First-principles data

reaction Ru(CH2CHCH2)2(cod)* → Ru(CH2CHCH2)(CH2CCH2)(cod)* + H* on Ru(0001) precovered with 7.5 CO per nm², 1.59 nm² cell, cod: 1,5-cyclooctadiene by harmonic transition-state theory on rev-vdW-DF2 (remark: this method missed its lab check on clean surfaces' barriers; any barrier to entering the layer is left out; may be too fast, as any rise to the separated fragments isn't counted) → common logarithm of the reaction probability per surface collision from the gas phase at 300 °C, layer blocking not included 0.0
the reaction MoO2I2* → MoO2I* + I* on Mo(321) precovered with 5.4 I per nm², 1.11 nm² cell by harmonic transition-state theory on optB88-vdW//rev-vdW-DF2 (remark: the same calculation in rev-vdW-DF2 missed its lab check on clean surfaces' barriers; the saddle has no imaginary mode on a rigid slab; the layer rearranges into a higher form than its reference, and a lower one may exist; may be too fast, as any rise to the separated fragments isn't counted) → common logarithm of the reaction probability per surface collision from the gas phase at 300 °C, layer blocking not included 0.0
the reaction CH3CH2I* → CH2CH2I* + H* on Ir(111) precovered with 2.9 PF3 per nm², 1.03 nm² cell by harmonic transition-state theory on RPBE//rev-vdW-DF2 (remark: any barrier to entering the layer is left out) → common logarithm of the reaction probability per surface collision from the gas phase at 300 °C, layer blocking not included -16.4
the reaction Ti(CH3)Cl3* → TiCl3* + CH3* on Si-terminated C54-TiSi2(111) precovered with 5.9 I per nm², 1.36 nm² cell by harmonic transition-state theory on RPBE//rev-vdW-DF2 (remark: the layer has a lower arrangement that the search missed; any barrier to entering the layer is left out; only an estimate, as no saddle converged; may be too fast, as any rise to the separated fragments isn't counted) → common logarithm of the reaction probability per surface collision from the gas phase at 300 °C, layer blocking not included -16.9